First-principles data

tetragonal HfTiMnRu in P4mm; r²SCAN+rVV10; calculated bandgap energy 0.00 eV
hexagonal W4Cu3 in P6/mmm; HSE06; calculated bandgap energy 0.00 eV
BaSr3Pd in Pm-3m; TPSS; calculated bandgap energy 0.00 eV
monoclinic In2GaAsPSb in Cm, +1.12% shear strain between [100] and [010]; HSE06; calculated bandgap energy 0.46 eV
rhombohedral ordered AlP0.6Sb0.4 in R3m, -1.5% biaxial strain in the (10-10) plane; HSE06; calculated bandgap energy 0.58 eV
monoclinic ordered Sc0.5Ga0.25Al0.25N in P2/m, +1% uniaxial strain along [100]; evGW@r²SCAN; calculated bandgap energy 2.73 eV
MAX-phase Nb2GaC; PBEsol+DMFT; calculated bandgap energy 0.00 eV
monoclinic LiLa2RuO6 in P21/c; HISS (remark: not the ground state); calculated bandgap energy 3.24 eV
orthorhombic Cu2ZnSnSe2S2 in Pmn21; HSE06; calculated bandgap energy 0.89 eV
rhombohedral CdGa4P4Se in R3m, +0.5% uniaxial strain along [0001]; HSE06; calculated bandgap energy 2.12 eV
TaAl2 in P4/mmm; sX-LDA; calculated bandgap energy 0.00 eV
orthorhombic HfTa2NbC4 in Pmmm; LDA; calculated bandgap energy 0.00 eV
rhombohedral ordered AlP0.25As0.75 in R3m, at 6 GPa; GW (G0W0@r²SCAN); calculated bandgap energy 2.00 eV
hexagonal BaTiAs2 in P63/mmc, +1.2% biaxial strain in the (0001) plane; HSE06; calculated bandgap energy 0.00 eV
cubic Ba2SnNbO6 in Fm-3m; PBEsol; calculated bandgap energy 0.00 eV
trigonal ordered K0.5Rb0.5Te0.5Se0.5 in P3m1; HSE06; calculated bandgap energy 1.24 eV
akimotoite (MgSiO3) in R-3; r²SCAN+rVV10; calculated bandgap energy 7.19 eV; vs measured: MgSiO3 (enstatite, Pbca): band gap = 8.8 eV (300 K, normal-incidence specular reflectance)
trigonal As5P3 in P3m1; r²SCAN+D3(BJ); calculated bandgap energy 0.00 eV
1T-SnSe2 in P-3m1, +1.5% uniaxial strain along [11-20]; r²SCAN+rVV10; calculated bandgap energy 0.75 eV; vs measured: SnSe2 (P-3m1): band gap = 1.0 eV (n-type)
Ba2Pb2SbSe2Br in I4/mmm; HISS; calculated bandgap energy 0.93 eV
Ti4N3O in Cmmm; HSE06; calculated bandgap energy 0.00 eV
In2Si2TeS5 in Cm; DD-RSH-CAM; calculated bandgap energy 2.18 eV
trigonal HfZr5C3N3 in P3m1, on the lattice of HfNb5C3N3; r²SCAN; calculated bandgap energy 0.00 eV
TiNbMoIr in F-43m; PBEsol+SOC; calculated bandgap energy 0.00 eV
rhombohedral ScCd3AlO6 in R3m; r²SCAN; calculated bandgap energy 1.07 eV
tetragonal TiSnO4 in I-4m2, +4.5% biaxial strain in the (001) plane; rSCAN; calculated bandgap energy 2.46 eV
tetragonal BaLa2YRu in P4/mmm; HSE06; calculated bandgap energy 0.00 eV
tetragonal CdPb2SeTe2 in I-4m2; HSE06; calculated bandgap energy 1.45 eV
monoclinic OsRuAs4 in P2/m; evGW@r²SCAN; calculated bandgap energy 1.03 eV
monoclinic Sr2H4SeS3 in Cm, -2% uniaxial strain along [001]; PBE0; calculated bandgap energy 5.01 eV
rhombohedral GeSbTe3 in R-3; r²SCAN+D3(BJ); calculated bandgap energy 0.35 eV
tetragonal Sc3Rh2Pt in P4/mmm; rev-vdW-DF2; calculated bandgap energy 0.00 eV